At the DFT (PBEsol) level, Ca<sub>4</sub>SiGe<sub>3</sub> (Cm) shows a volume of 23.7 Å3/atom.

According to HSE06 hybrid DFT, Sc<sub>3</sub>Pd<sub>2</sub>Al<sub>3</sub>Ga (P-6) has a volume of 17.8 Å3/atom.